First-principles data

orthorhombic Si2(CN2)N2 (Aea2) / r²SCAN / C–N nearest-neighbor distance 1.20 Å / Si–N nearest-neighbor distance 1.69 Å
P2Te4O13 (P21/c) / r2SCAN+rVV10 (remark: without LO-TO splitting) / highest optical phonon frequency at Γ 1179 cm-1